Compound, Symmetry, System, Theory, Result
tetragonal Ag2LaSi2 (112), "I4/mmm, no. 139", "Si-terminated, with LaAg2 beneath", r2SCAN meta-GGA, mean in-plane tensile surface stress 0.8 N/m
tetragonal Ba3In2O6 (101), "I4/mmm, no. 139", "InO-terminated, with O beneath, from the bulk band edges", r2SCAN meta-GGA, electron affinity χ 3.08 eV